DFT results

Within r²SCAN+rVV10, single Pd atom on freestanding 1T-HfS2 monolayer with two S vacancies at nearest sites on opposite faces (TS for passing through the sheet) (remark: the spin state depends on the k-mesh) is found to have a Hirshfeld moment on Pd of 0.00 μB and a net spin moment of 0 μB. Within r²SCAN+rVV10, single Pd atom on freestanding 1T-ZrS2 monolayer with two S vacancies at nearest sites on opposite faces (TS for passing through the sheet) (remark: the spin state depends on the k-mesh) is found to have a Hirshfeld moment on Pd of 0.02 μB and a net spin moment of 0 μB. individual Pd atom on a free-standing 1H-WSe2 membrane with a hole of one W atom and the six Se atoms bonded to it (in its adsorbed configuration) was studied in r²SCAN+rVV10 (remark: the spin state depends on the k-mesh), where its Hirshfeld moment on Pd equals 0.00 μB and its net spin moment equals 0 μB.